With r²SCAN+rVV10, we obtain for Fm-3m Ag(100) on P21/m Ir4Si5(001) a W_sep of 2.27 J m-2, a smallest cross-interface atomic separation of 2.39 Å and a work function difference (film minus the substrate) of -0.0195 eV.
Calculations on Ni(001) on δ-MoN-type MoN(0001) with r²SCAN+rVV10 yield a W_sep of 3.91 J m-2, an effective work of adhesion min(W_sep, 2γ_metal) of 3.91 J m-2, a contact angle θ of 70.1 ° and a metal–substrate distance of 1.17 Å.
With r²SCAN+rVV10, we obtain for α-Al(110) on a cubic NiAl(110) substrate, lattice match 2 a W_sep of 2.38 J m-2, a smallest cross-interface atomic separation of 2.46 Å and a work function difference (film minus the substrate) of -0.612 eV.
With r²SCAN+rVV10, we obtain for Cmcm BaPdS2(110) on P-31m SrSb2O6(11-20) a W_sep of 0.727 J m-2, a smallest cross-interface atomic separation of 2.49 Å and an interfacial dipole shift of -1.91 eV.
Calculations on A15 Nb3Te(110) on a fcc Au(110) substrate, lattice match 3 with r²SCAN+rVV10 yield a W_sep of 4.26 J m-2, a smallest cross-interface atomic separation of 2.68 Å and a work function difference (film minus the substrate) of -1.35 eV.
With r²SCAN+rVV10, we obtain for hexagonal AuSn(10-11) on a half-Heusler YNiSb(100) substrate (remark: this method failed a lab check: work of separation) a W_sep of 1.89 J m-2.
Calculations on α-Al(110) on a perovskite GdScO3(001) substrate with r²SCAN+rVV10 (remark: this method failed a lab check: work of separation) yield a W_sep of 1.86 J m-2.
Calculations on Fm-3m Cs2PtCl6(100) on Fm-3m LiCl(100) with r²SCAN+rVV10 yield a W_sep of 0.154 J m-2, a smallest cross-interface atomic separation of 2.65 Å and an interfacial dipole shift of -0.492 eV.
Calculations on tetragonal MnGa(001) on an orthorhombic LaScO3(100) substrate with r²SCAN+rVV10 (remark: this method failed a lab check: work of separation) yield a W_sep of 1.52 J m-2.
With r²SCAN+rVV10, we obtain for R-3m RbYS2(0001) on Fm-3m Cs2ZrCl6(110), fit 2 a W_sep of 0.158 J m-2, a smallest cross-interface atomic separation of 3.24 Å and an interfacial dipole shift of -1.44 eV.
With r²SCAN+rVV10, we obtain for tetragonal Ti5Se4(110) on a hexagonal Ru(10-10) substrate a W_sep of 2.71 J m-2, a smallest cross-interface atomic separation of 2.43 Å and a work function difference (film minus the substrate) of -1.34 eV.
Calculations on cubic ScS(100) on a fcc Cu(100) substrate with r²SCAN+rVV10 yield a W_sep of 1.56 J m-2, a smallest cross-interface atomic separation of 2.86 Å and a work function difference (film minus the substrate) of -1.76 eV.